Simulation summary

compound; space group; method; remark; result
TbCsGeBr6; P312, no. 149; r²SCAN+rVV10 shifted to the HSE06 gap; 4f levels left out; "photon energy hν at the 1 per micron onset of direct absorption 4.44 eV; calculated absorption threshold measured from the band-gap energy 0.02 eV; photon energy hν at the 10 per micron onset of direct absorption 4.49 eV; α_dir(589 nm) 0.00 per μm; ideal solar cell efficiency for a 0.5 μm thick absorber with direct absorption only 0.0 %"
PtPdRhTi; Pmmm, no. 47; r2SCAN; -; "nearest-neighbour Pd–Pt distance 2.72 Å; nearest-neighbour Ti–Rh distance 2.72 Å"
PrSbO4; P21/c, no. 14; r2SCAN; -; cell volume per atom 14.4 A^3/atom
CoSeO4·5H2O; P-1, no. 2; r²SCAN+U+rVV10; -; "Pugh's ductility index (B/G) 2.26; longitudinal sound velocity 4.85 km s⁻¹; shear wave velocity 2.56 km s⁻¹; mean sound speed 2.86 km s⁻¹; Debye temperature θD 413 K; glass limit of κ_lat 1.3 W/(m·K)"